Computed values

Crystal & Space group & Case & Theory & Remark & ⁹¹Zr anisotropic hyperfine coupling constant b (A∥ = a + 2b) [MHz] \\
\hline
monoclinic ZrO2 & P21/c & N on O's site next to interstitial H, charge +1, spin 1/2, on the O site with 3 Zr at a mean 2.09 Å, about C1 symmetry, nucleus: Zr with 6 O at 2.10 to 2.22 Å, 1 N at 2.22 Å and 1 H at 2.38 Å, 2.22 Å from the atom with the most spin & PBEsol on HSE06 geometries & this charge is never the stable one; the isotropic part lacks core polarization & -1.35 \\